Simulation summary

Calculations on P6/mmm YCu5(11-21) on F-43m CdTe(110) with r2SCAN+rVV10 with HSE06 band edges (remark: this method failed a lab check: a barrier's change between two metals on one substrate) yield a φBn of 0.0929 eV and a φBp of 1.20 eV.
With r2SCAN+rVV10 with HSE06 band edges, we obtain for a film of hexagonal TaB2(10-11) on olivine-type BeAl2O4(010) (remark: this method failed a lab check: a barrier's change between two metals on one substrate) a φBn of 3.63 eV and a φBp of 4.77 eV.
Calculations on a hexagonal AlB2(0001)/rhombohedral Ba2NF(0001) junction with r2SCAN+rVV10 (remark: this method failed a lab check: work of separation) yield an interface separation energy of 1.11 J/m2.
Calculations on a fcc Al(110)/orthorhombic Bi2TeO5(100) junction, lattice match 2 with r2SCAN+rVV10 (remark: this method failed a lab check: work of separation) yield an interface separation energy of 1.07 J/m2.
With r2SCAN+rVV10 with HSE06 band edges, we obtain for the Ca2N/ML α-In2Se3 (octahedral In down) contact (remark: the sheet didn't stay whole; this method failed a lab check: a barrier's change between two contacts, against spectra) a φBn of -0.193 eV and a φBp of 1.73 eV.
Calculations on the interface of AlSb with AlAsSb (Sb fraction 0.8125) on a (001) Al0.125Ga0.875Sb substrate with HSE06 + SOC yield a conduction-band edge of AlAs0.1875Sb0.8125 above that of AlSb of -0.125 eV, a valence-band edge of AlSb above that of AlAs0.1875Sb0.8125 of 0.0887 eV, a computed band gap Eg of AlSb of 1.47 eV and a computed band gap Eg of AlAs0.1875Sb0.8125 of 1.43 eV.
Calculations on Fddd Sc2Te3(001) on F-43m InP(110) with r2SCAN+rVV10 with HSE06 band edges yield a valence-band edge of Sc2Te3 above that of InP of 0.845 eV and a conduction-band edge of Sc2Te3 above that of InP of -0.208 eV.
With a learned potential, on a structure that it relaxed and DFT didn't, we obtain for CaMg5Sb4 (P-3m1) (partner: Mg(0001), face: (0 0 1)) a Wad on Mg(0001) (MLIP energies and geometry, not DFT-relaxed) of 0.58 J/m2, a MLIP wetting ratio with Mg(0001) (MLIP-relaxed structure, no DFT relaxation) of 0.446 and a MLIP interfacial energy with Mg(0001) (MLIP-relaxed geometry, no DFT relaxation) of 0.55 J/m2.
Calculations on a hexagonal GaS(0001)/trigonal SrZn2P2(0001) heterostructure with r2SCAN+rVV10 with HSE06 band edges yield a valence-band edge of GaS above that of SrZn2P2 of -1.45 eV and a conduction-band edge of GaS above that of SrZn2P2 of -0.620 eV.
Calculations on Fm-3m Ag(111) on I-42d AgAlTe2(110), fit 2 with r2SCAN+rVV10 (remark: this method failed a lab check: work of separation) yield an interface separation energy of 0.989 J/m2.
Calculations on I4/mmm In(110) on F-43m YPtSb(110), fit 3 with r2SCAN+rVV10 yield a shortest interatomic distance across the interface of 2.77 Å and an interfacial dipole of 0.476 eV.
With r2SCAN+rVV10, we obtain for Pb(111) in contact with anti-anatase-type Mo2N(100) a work of interfacial separation per unit area of 1.72 J/m2, a work of adhesion (lesser of the work of separation and twice the metal surface energy) of 0.931 J/m2, a contact angle of 0 degrees and an interlayer distance at the interface of 2.55 Å.
Calculations on a cubic AlAs(110)/palmierite-type Sr3V2O8(0001) heterostructure with r2SCAN+rVV10 with HSE06 band edges yield a valence-band edge of AlAs above that of Sr3V2O8 of 2.80 eV and a conduction-band edge of AlAs above that of Sr3V2O8 of -0.452 eV.
With r2SCAN+rVV10 with HSE06 band edges, we obtain for a hexagonal InN(11-20)/cubic BP(111)A heterostructure, lattice match 2 a valence-band edge of InN above that of BP of -0.588 eV and a conduction-band edge of InN above that of BP of -1.85 eV.
Calculations on CdGa2O4 (Pnma) with HSE06 with spin-orbit coupling where it matters, over all directions yield an electron band mass of 0.23 m_e.
With r2SCAN+rVV10, we obtain for a bcc Li(110)/cubic Ca3SnO(110) junction (remark: this method failed a lab check: work of separation) an interface separation energy of 1.12 J/m2.
When Au on ZrO2 is measured, the Schottky barrier for electrons is 3.5 eV (ALD film on (100) Si, internal photoemission). With r2SCAN+rVV10 with HSE06 band edges, we obtain for Au(111) in contact with ZrO2(001) (baddeleyite type) a φBn of 1.75 eV.
Calculations on a monoclinic BaBiO3(001)/orthorhombic Zn2SnO4(011) [spinel (111)] junction, lattice match 4 with r2SCAN+rVV10 yield an interface separation energy of 1.49 J/m2, a shortest interatomic distance across the interface of 1.91 Å and an interfacial dipole of -3.32 eV.
With r2SCAN+rVV10, we obtain for P4/nmm ZrSiSe(001) on I-43d Bi4Ge3O12(100), fit 2 a shortest interatomic distance across the interface of 2.12 Å and an interfacial dipole of -0.811 eV.
Calculations on a film of rock-salt InTe(100) on cubic AlAs(110) with r2SCAN+rVV10 with HSE06 band edges (remark: this method failed a lab check: a barrier's change between two metals on one substrate) yield a φBn of 0.974 eV and a φBp of 1.01 eV.
With r2SCAN+rVV10, we obtain for a tetragonal AlInAs2(001) [zincblende (100)]/hexagonal YCuO2(11-22) junction, lattice match 3 an interface separation energy of 1.21 J/m2, a shortest interatomic distance across the interface of 1.80 Å and an interfacial dipole of 0.780 eV.
With r2SCAN+rVV10, we obtain for a tetragonal LaOCl(001)/cubic InP(100) junction an interface separation energy of 0.619 J/m2, a shortest interatomic distance across the interface of 2.82 Å and an interfacial dipole of 0.126 eV.
With r2SCAN+rVV10, we obtain for a cubic HfC(100)/fcc Au(111) junction, lattice match 2 an interface separation energy of 2.02 J/m2, a shortest interatomic distance across the interface of 2.22 Å and a contact potential difference Φ(HfC) − Φ(Au) of -0.993 eV.
With r2SCAN+rVV10, we obtain for a pyrite-type PdSb2(100)/fcc Cu(110) junction, lattice match 4 an interface separation energy of 1.92 J/m2, a shortest interatomic distance across the interface of 2.40 Å and a contact potential difference Φ(PdSb2) − Φ(Cu) of 0.229 eV.
With r2SCAN+rVV10 with HSE06 band edges, we obtain for P21/c La2Si2O7(001) on P63/mmc SrAgP(10-12) a valence-band edge of La2Si2O7 above that of SrAgP of -4.20 eV and a conduction-band edge of La2Si2O7 above that of SrAgP of 1.81 eV.
With r2SCAN+rVV10, we obtain for a tetragonal Ta5Si3(110)/trigonal La2O3(0001) junction (remark: this method failed a lab check: work of separation) an interface separation energy of 2.20 J/m2.
In experiments on Ni on Ga2O3, the Schottky barrier for electrons is 1.13 eV (film, XPS). With r2SCAN+rVV10 with HSE06 band edges, we obtain for Ni(001) in contact with Ga2O3(0001) (corundum type) a φBn of 1.38 eV.
Calculations on a film of tetragonal V3B2(100) on tetragonal CdSnP2(100) with r2SCAN+rVV10 with HSE06 band edges (remark: this method failed a lab check: a barrier's change between two metals on one substrate) yield a φBn of 0.267 eV and a φBp of 0.932 eV.
Calculations on ReSi/Si(001) with r2SCAN with HSE06 band edges yield a φBn of 0.659 eV and a φBp of 0.460 eV.
With r2SCAN+rVV10, we obtain for a D03 Fe3Si(110)/CsCl-type NdCd(110) junction an interface separation energy of 3.10 J/m2, a shortest interatomic distance across the interface of 2.75 Å and a contact potential difference Φ(Fe3Si) − Φ(NdCd) of 1.28 eV.
With r2SCAN+rVV10, we obtain for P42/nmc HfO2(001) on C2/m MgV2O6(001), fit 3 an interface separation energy of 1.08 J/m2, a shortest interatomic distance across the interface of 1.97 Å and an interfacial dipole of 0.923 eV.
Calculations on Ge in Cu with DFT-r2SCAN yield a dγ_SF/dc of -5.45 mJ/m² per at.%, a stacking fault energy at zero solute concentration of 51.1 mJ/m² and a volume increase per atom of solute in solid solution of 3.68 Å³.